Calculated properties

[DFT (PBEsol)] InBiSTe2, sheet: ΔEf = -0.2 eV per atom
[DFT (PBEsol)] TaSi6C7 (R3m): ΔEf = -0.1 eV per atom
[DFT (PBEsol)] LiSiNO (Pca21): ΔEf = -2.0 eV per atom
[DFT (r2SCAN)] NbZr3Si4 (Pmmm): ΔEf = -0.5 eV per atom